## non-crystalline SiO2 with 1 mol of OH per 6 mol of Si (simulation cell Si36O75H6), reaction Si-OH + H2S → Si-SH + H2O of one molecule with one Si-OH bond, at one 1.62 Å bond picked for a low product, with the attacked Si bonded to 4 O, and the leaving O to 1 H and 1 Si at an angle of 118° to the bond, with the molecule beside it, before it reacts
r2SCAN+rVV10 results
remark: the glass is a bond-switching model
q_Bader(attacked Si): 3.25 e
Bader effective charge of the departing O atom: -1.49 e
q_Bader(S of the molecule): 0.03 e
partial charge (Bader) on the transferred H: 0.00 e

## a-SiOₓ (x = 1.75, Si40O70 model), reaction Si-O + HBr → Si-Br + H-O of one molecule with one Si-O bond, at one 1.63 Å bond picked as typical, with the attacked Si bonded to 3 O and 1 Si, and the leaving O to 2 Si at an angle of 147° to the bond, before the molecule comes
r2SCAN+rVV10 results
remark: the glass is a bond-switching model
q_Bader(attacked Si): 2.40 e
Bader effective charge of the departing O atom: -1.64 e